DFT results

rVV10 predicts that Rb2CdSnCl6 (R-3) has a mean electron effective mass of 0.42 electron masses.
HLE17 predicts that Pb₃S₂I₂ (C2/m, no. 12) (remark: doubtful) has a mean electron effective mass of 0.52 electron masses.
HSE06 predicts that Cs₂SiH₂F₄ (C2/m, no. 12) has a mean electron effective mass of 0.75 electron masses.
PBEsol gives BiAuRb₂Cs₃Sb (R3m, no. 160) a mean electron effective mass of 0.17 electron masses.